CaCo2Si2 (space group I4/mmm) by r²SCAN+rVV10 → density of states within about 0.2 eV of the Fermi level 0.351 states/eV per atom
FrRb3I4 (space group Cmmm) by DFT (PBEsol) → mean electron mass 0.32 electron masses
AgF (space group P6_3/mmc) by DFT (LDA) → density of states within about 0.2 eV of the Fermi level 0.452 states/eV per atom, mean Fermi velocity 1.330 10⁵ m/s
ordered Mg0.5Zn0.5Te (space group I-42d) by DFT (LDA) → calculated smallest direct gap 1.845 eV